At the r²SCAN+rVV10 level, the band of the Si-N stretch of NH2 bonded to Si (mixed with the motion of the slab's own bonds; one mode per cell) at the reacting site before the step N-MoF5* + N2H4 → N-MoF4(NHNH2)* + HF (earlier: MoF6 binds at N-H and loses F as HF; one surface proton had also moved) on β-Si3N4(0001) with 6.0 NH2 and 6.0 NH per nm² (1.5 nm² cell) (remark: less sure, as it couples to atoms that were held) shows a weight of the assigned motion in the band of 59 %.

At the r²SCAN+rVV10 level, the band of the Si-Ge stretch of GeH3 bonded to Si (mixed with the motion of the slab's own bonds; one mode per cell) at the reacting site after the step GeH4(g) → GeH3* + H* (at two neighbouring top atoms (bare Si and bare Si)) on otherwise H-saturated Si(111) surface (in-plane cell area of 1.2 nm²) (remark: the product may have lower forms; less sure, as it couples to atoms that were held) shows a weight of the assigned motion in the band of 65 %.

According to r²SCAN+rVV10, the band of the bend of OH bonded to Si (one mode per cell) at the reacting site after the step O-H* + GaMe3 → O-GaMe2* + CH4 on α-cristobalite SiO2(101) with a single-silanol density of 4.9 nm⁻² (in-plane cell area of 1.6 nm²) (remark: the product may have lower forms) has a weight of the assigned motion in the band of 78 %.

According to r²SCAN+rVV10, the band of the skeletal bend at Mo bonded to five C and O (mixed with the skeletal bend at O bonded to C and Hf; the highest in wavenumber of 3 such; one mode per cell) at the reacting site after the step Mo(CO)6 → Mo(CO)5* + CO on hydroxylated monoclinic HfO2(-111), with 2.3 terminal OH and 2.3 bridging OH per nm² (1.3 nm² cell) (remark: the product may have lower forms) has a weight of the assigned motion in the band of 48 %.

According to r²SCAN+rVV10, the band of the bend of OH bonded to two Al (the 6th highest in wavenumber of 6 such; one mode per cell) on amorphous Al2O3 with 7.2 OH/nm² (in-plane cell area of 1.1 nm²) (remark: one small patch, and a learned potential made the glass) has a weight of the assigned motion in the band of 72 %.